Computed values

r2SCAN shifted to the HSE06 gap + SOC gives BiCdS2Cl in Pnma a long-wavelength refractive index of 2.77, a clamped-ion dielectric permittivity ε(∞) of 7.65, a real refractive index (589 nm) of 3.13, a Δn(λ → ∞) of 0.270, an optical birefringence at 589 nm of 0.464 and an energy at which direct absorption first reaches 1 per micrometre of 2.41 eV. r2SCAN meta-GGA predicts that Pd3AuSb in No. 15 has a formation enthalpy of -0.3 eV/atom. r2SCAN meta-GGA predicts that Cs3NaMo2O8 in P-3m1 has an effective mass of electrons in the (001) plane of 11 m0 and an electron m* (∥ c) of 4.1 m0. r2SCAN meta-GGA gives Y2IrSn6 in No. 65 an absorptive part of the interband relative permittivity at 3 eV of 16 and an absorptive part of the interband relative permittivity at 5 eV of 9.0. r2SCAN meta-GGA predicts that CsSrH2F in P4/mmm has an E above hull of 30 meV/atom, a cohesion energy of 3.15 eV/atom and a density of 3.58 g cm⁻³. r2SCAN meta-GGA predicts that V2FeNi5 in No. 55 has a minimum Ni–Ni interatomic distance of 2.48 Å, a V–Fe nearest-neighbor distance of 2.49 Å and a V–Ni nearest-neighbor distance of 2.49 Å. r2SCAN+U gives CrAmTeO6 in No. 163 a 5s orbital population per Te atom (occupied states) of 0.7, an occupied Te 5s band centre relative to the VBM of -10.90 eV, a 5p orbital population per Te atom (occupied states) of 1.2, an occupied Te 5p band centre relative to the VBM of -7.11 eV, a 2p orbital population per O atom (occupied states) of 4.9 and an occupied O 2p band centre relative to the VBM of -4.24 eV. r2SCAN meta-GGA predicts that TiCr in No. 11 has a mean Bader atomic volume of titanium of 12.1 Å3 and a mean Bader atomic volume of chromium of 17.6 Å3. r2SCAN meta-GGA gives ordered Sr0.75Ca0.25Mg2 in No. 160 an absorption cross section per particle volume (C_abs/V) for a small sphere immersed in water, 400 to 700 nm of 35 μm²/μm³ and an absorption cross section per particle volume (C_abs/V) for a small sphere immersed in water, 700 to 1350 nm of 2.8 μm²/μm³. r2SCAN meta-GGA predicts that YFe6Al6 in No. 71 has a N(E_F) of 0.45 per eV per atom. r2SCAN meta-GGA gives BaPd2InGe in No. 129 a real part ε_1 of the complex permittivity for 633 nm light of -6.9 and an imaginary part of the dielectric constant at a wavelength of 633 nm of 12. r2SCAN+U predicts that Cu2CoB2O6 in No. 14 has a modulus of elasticity in shear of 45.7 GPa, a tensile modulus of 121 GPa, a ν of 0.32, a density of 4.59 g cm⁻³, a bulk modulus −V(∂P/∂V) of 89.8 GPa and an A_U of 3.8. r2SCAN meta-GGA predicts that CoCuZnGa in No. 99 has a relative change in magnetic moment per unit volumetric strain, (dM/M)/(dV/V) of 2.09 and a bulk modulus −V(∂P/∂V) of 141 GPa. r2SCAN + SOC predicts that ZrFeIn5 in No. 123 has a magnetocrystalline anisotropy constant of -1.16 MJ/m³ and a magnetocrystalline anisotropy energy of -1.1 meV per magnetic atom. r2SCAN meta-GGA predicts that Mg6RhPt2 in No. 164 has a Mg–Rh nearest-neighbor distance of 2.51 Å and a Mg–Pt nearest-neighbor distance of 2.66 Å. r2SCAN meta-GGA predicts that Ag3In in C2/m has a mean Bader atomic volume of silver of 18.3 Å3 and a mean Bader atomic volume of indium of 18.7 Å3. r2SCAN meta-GGA predicts that LiBa3OsO6 in No. 167 has an electron effective mass for density of states calculations of 9.6 m0, an effective density of states for electrons at T = 300 K of 7.5e+20 cm⁻³, an energy distance to the next-lowest conduction band with the same spin orientation of 0.00 eV, a hole effective mass m_p* of 16 m0, a density-of-states mass m_d* for holes of 24 m0 and an effective density of states in the valence band at 300 K of 2.9e+21 cm⁻³. r2SCAN meta-GGA predicts that SrAgIn2 in No. 160 has a ρ × λ (worst axis) of 23.7 ×10⁻¹⁶ Ω m². r2SCAN meta-GGA predicts that CoNiIr2 in I-4m2 has an absolute local spin moment on Co including SOC of 1.88 Bohr magnetons and an absolute local spin moment on Ir including SOC of 0.09 Bohr magnetons. r2SCAN+rVV10 predicts that Pd(NO3)2·2H2O in No. 14 has an elastic constant C11 of 43.6 GPa, an elastic constant C12 of 15.8 GPa, an elastic constant C13 of 23.2 GPa, an elastic constant C22 of 49.3 GPa, an elastic constant C23 of 23.3 GPa and an elastic constant C33 of 54.5 GPa. r2SCAN meta-GGA predicts that V2CrCoIr2Al2 in No. 115 has a magnetization of 0.11 T and a degree of spin polarisation at the Fermi energy of 100 %. r2SCAN meta-GGA gives Sr2ZnIrO6 in I4/m a K/μ of 3.67, a longitudinal wave velocity of 5.36 km s⁻¹, a transverse wave speed c_T of 2.40 km s⁻¹, a mean sound speed of 2.70 km s⁻¹, a T_Debye of 348 K and a minimum lattice thermal conductivity κ_min of 1.1 W m⁻¹ K⁻¹. r2SCAN+rVV10 predicts that TlCu2PdCl8 in No. 2 has an absolute local spin moment on Cu including SOC of 0.28 Bohr magnetons. r2SCAN meta-GGA gives Cu2InSeS2 in No. 9 an elastic constant C44 of 18.7 GPa, an elastic constant C55 of 20.2 GPa, an elastic constant C66 of 28.6 GPa, an elastic constant C15 of 9.8 GPa, an elastic constant C25 of -9.6 GPa and an elastic constant C35 of -1.8 GPa. r2SCAN meta-GGA gives CeCu2P2 in P-3m1 an ab-plane hole mass of 1.1 m0 and an effective mass of holes in the c direction of 1.9 m0. r2SCAN meta-GGA predicts that Ni4InSb in Cmcm has a CIELAB lightness L* of 80, a CIE a* of 1, a yellowness (b*) of 9 and a chroma C* of 9. r2SCAN meta-GGA gives Mg2Ni2Al in No. 15 a mean Bader charge on magnesium atoms of 1.56 e, a mean Bader charge on nickel atoms of -2.13 e and a mean Bader charge on aluminum atoms of 1.14 e. r2SCAN meta-GGA predicts that LaNi2GaAs in P4/nmm has a N(E_F) of 0.56 per eV per atom. r2SCAN+rVV10 shifted to the HSE06 gap gives Sr6BiSb2P in No. 14 a long-wavelength refractive index of 2.84, a clamped-ion dielectric permittivity ε(∞) of 8.05, a real refractive index (589 nm) of 3.61, a Δn(λ → ∞) of 0.072, an optical birefringence at 589 nm of 0.363 and an energy at which direct absorption first reaches 1 per micrometre of 1.40 eV. r2SCAN meta-GGA predicts that Hf2PdPt in Amm2 has an absorption cross section per particle volume (C_abs/V) for a small sphere immersed in water, 400 to 700 nm of 18 μm²/μm³ and an absorption cross section per particle volume (C_abs/V) for a small sphere immersed in water, 700 to 1350 nm of 4.8 μm²/μm³. r2SCAN meta-GGA gives Eu3Ir4Ge4 in No. 217 a 5d orbital population per Eu atom (occupied states) of 1.7, a Eu 5d-band center vs. E_F (occupied states) of -3.34 eV, a 4f orbital population per Eu atom (occupied states) of 6.8, a Eu 4f-band center vs. E_F (occupied states) of -0.34 eV, a 5d orbital population per Ir atom (occupied states) of 8.0 and an Ir 5d-band center vs. E_F (occupied states) of -3.08 eV. r2SCAN+rVV10 predicts that NiRhSb6 in No. 12 has a plasma frequency of 2.33 eV, a v_F,rms of 3.71 ×10⁵ m/s, a ρλ of 35.3 ×10⁻¹⁶ Ω m², an ω_p,min of 2.09 eV, a largest principal plasma frequency of 2.52 eV and a product of bulk resistivity and mean free path (ρ_0λ) along the optimal axis of 31.6 ×10⁻¹⁶ Ω m².